Crystal & Space group & Functional & Remark & Calculated band gap [eV] \\
\hline
SnGeSb8Te14 & P2/m, #10 & DFT-HSE06 & doubtful: the step to a band edge, which was taken from another method's bands, may not hold here & 0.21 \\